We ran r2SCAN+rVV10 on the etch step (*O)3SiF + HF(g) → (*O)2SiF2 + *OH (HF breaking the Si-O back bond) on amorphous SiO2 surface bearing 1.4 free OH groups per square nanometer (fourfold-coordinated Si, initially 1.58 Å from F and 1.63/1.63/1.65 Å from its O neighbors, 1.65 Å bond dissociates, 1.45 nm² simulation cell) (remark: one patch of a glass that a learned potential made; one site of one small amorphous model; other bonds change too; the surface is metastable, as it has a lower form) and found that its Si-F distance at the transition state (a bond that the reaction forms) is 2.00 Å, its O-H distance at the transition state (a bond that the reaction forms) is 1.19 Å, its scissile F–H bond length in the transition structure is 1.15 Å, its scissile Si–O bond length in the transition structure is 1.87 Å and its TS imag. freq. (lower limit) is 500 1/cm.
When the etch step (*Ge)2(*SiF)SiF + HF(g) → (*Ge)2SiF2 + *SiHF (HF breaking the Si-Si dimer bond; Ge in place of two of the site's Si neighbours) on silicon (100)-(2×1) with a single fluorine on each dimer atom (simulation cell with a 1.18 nm² cross-section parallel to the surface) is calculated with r2SCAN+rVV10, the interatomic Si-F distance in the activated complex (bond made by the reaction) is 1.96 Å, the interatomic Si-H distance in the activated complex (bond made by the reaction) is 2.10 Å, the F-H separation at the saddle point (bond broken in the reaction) is 1.01 Å, the Si-Si distance at the transition state, a bond that the reaction breaks is 2.96 Å and the lower-bound estimate of the imaginary harmonic frequency at the transition state is 386 1/cm.